Calculated properties

appearance of Cl⁺ from gaseous GaCl$_3$(OH$_2$) under electron impact (co-products: GaCl$_2$(OH$_2$) + 2 e⁻) by PBE0-D3(BJ)//ωB97X-D3(BJ) (remark: not checked against measurements) → 0 K thermochemical threshold energy 17.22 eV
gas-phase dissociative ionization e⁻ + n-C6H14 → CH3CH2CHCH2CH2CH3 + H⁺ + 2 e⁻, parent molecule: hexane by CCSD(T)//ωB97X-D3(BJ) → 0 K thermochemical threshold energy 17.80 eV
gas-phase dissociative ionization e⁻ + Si(OH)2(OEt) → Si(OH)2 + OEt⁺ (rearranged) + 2 e⁻ by r²SCAN-D4//ωB97X-D3(BJ) (remark: not checked against measurements) → 0 K thermochemical threshold energy 9.35 eV
loss of O⁻ from ZrOCl on gas-phase electron attachment to leave neutral ZrCl by r²SCAN-D4//ωB97X-D3(BJ) (remark: not checked against measurements; a ground state's spin is unsure) → 0 K thermochemical threshold energy 6.34 eV
appearance of Cl⁺ from gaseous LaCl$_3$(AsH$_3$) under electron impact (co-products: LaCl$_2$(AsH$_3$) + 2 e⁻) by B2GP-PLYP-D3(BJ)//ωB97X-D3(BJ) (remark: not checked against measurements) → 0 K thermochemical threshold energy 18.48 eV
Ru(CO)⁻ formation through loss of neutral C$_2$H$_4$ in DEA to gaseous Ru(C$_2$H$_4$)(CO) by r²SCAN-D4//ωB97X-D3(BJ) (remark: not checked against measurements; a ground state's spin is unsure) → 0 K thermochemical threshold energy 0.41 eV
the gas-phase dissociative electron attachment e⁻ + WF3Cl3 → WF3Cl2⁻ + Cl by ωB97M-V//ωB97X-D3(BJ) (remark: not checked against measurements) → 0 K thermochemical threshold energy -0.64 eV
AlH⁻ formation through loss of neutral SiH$_3$ in DEA to gaseous AlH(SiH$_3$) by B2GP-PLYP-D3(BJ)//ωB97X-D3(BJ) (remark: not checked against measurements) → 0 K thermochemical threshold energy 1.44 eV
electron ionization of gaseous LaCl$_2$(SH) with neutral loss of LaCl$_2$ to leave SH⁺ and 2 free electrons by ωB97M-V//ωB97X-D3(BJ) (remark: not checked against measurements) → 0 K thermochemical threshold energy 14.44 eV
gas-phase dissociative electron attachment e⁻ + Ti(MeCp)F3 → TiF3⁻ + MeCp by r²SCAN-D4//ωB97X-D3(BJ) (remark: not checked against measurements) → 0 K thermochemical threshold energy 2.40 eV
I-loss channel forming SiO⁻ in DEA to gaseous SiOI by B2GP-PLYP-D3(BJ)//ωB97X-D3(BJ) (remark: not checked against measurements) → 0 K thermochemical threshold energy 0.52 eV
the gas-phase ion-pair formation e⁻ + GeH2(GeH3) → GeH2⁻ + GeH3⁺ + e⁻ by PBE0-D3(BJ)//ωB97X-D3(BJ) (remark: not checked against measurements) → 0 K thermochemical threshold energy 8.87 eV
SiF$_3$⁻ formation through loss of neutral SH in DEA to gaseous SiF$_3$(SH) by ωB97M-V//ωB97X-D3(BJ) (remark: not checked against measurements) → 0 K thermochemical threshold energy 1.65 eV
dissociative ionization of gas-phase InH$_2$F by electron impact to give InH$_2$⁺ + F + 2e⁻ by B2GP-PLYP-D3(BJ)//ωB97X-D3(BJ) (remark: not checked against measurements) → 0 K thermochemical threshold energy 11.72 eV
gas-phase dissociative electron attachment e⁻ + In(EtCp)Me → InMe + EtCp⁻ by ωB97M-V//ωB97X-D3(BJ) (remark: not checked against measurements) → 0 K thermochemical threshold energy -0.58 eV
gas-phase dissociative ionization e⁻ + Hf(NEt2)2 → Hf(NEt2) + NEt2⁺ (rearranged) + 2 e⁻ by B2GP-PLYP-D3(BJ)//ωB97X-D3(BJ) (remark: not checked against measurements) → 0 K thermochemical threshold energy 8.98 eV
gas-phase dissociative electron attachment e⁻ + c-C4H2F6 → C4H2F5⁻ (SMILES F[C]1CC(F)(F)C1(F)F) + F, parent molecule: 1,1,2,2,3,3-hexafluorocyclobutane by r²SCAN-D4//ωB97X-D3(BJ) (remark: not checked against measurements) → 0 K thermochemical threshold energy 3.29 eV
gas-phase ion-pair formation e⁻ + Cu(acac)(NH3) → Cu(acac)⁻ + NH3⁺ + e⁻, acac: acetylacetonato by B2GP-PLYP-D3(BJ)//ωB97X-D3(BJ) (remark: not checked against measurements) → 0 K thermochemical threshold energy 11.01 eV
reaction CoFCl$_2$(g) + e⁻ → CoFCl⁺(g) + Cl⁻(g) + e⁻ by CCSD(T)//ωB97X-D3(BJ) (remark: not checked against measurements) → 0 K thermochemical threshold energy 9.22 eV
the gas-phase dissociative ionization e⁻ + MgI(NH2) → Mg(NH2) + I⁺ + 2 e⁻ by CCSD(T)//ωB97X-D3(BJ) (remark: not checked against measurements) → 0 K thermochemical threshold energy 13.74 eV
the gas-phase ion-pair formation e⁻ + RuEt(CO)2 → Ru(CO)2⁻ + C2H5⁺ + e⁻ by r²SCAN-D4//ωB97X-D3(BJ) (remark: not checked against measurements) → 0 K thermochemical threshold energy 9.24 eV
appearance of Br⁺ from gaseous CHBr$_3$ under electron impact (co-products: CHBr$_2$ + 2 e⁻) by ωB97M-V//ωB97X-D3(BJ) → 0 K thermochemical threshold energy 14.20 eV
the gas-phase dissociative ionization e⁻ + GeCl3(OH) → GeCl2(OH)⁺ + Cl + 2 e⁻ by CCSD(T)//ωB97X-D3(BJ) (remark: not checked against measurements) → 0 K thermochemical threshold energy 12.12 eV
dissociative ionization of gas-phase CF$_2$I$_2$ by electron impact to give CFI$_2$⁺ + F + 2e⁻ by PBE0-D3(BJ)//ωB97X-D3(BJ) → 0 K thermochemical threshold energy 12.28 eV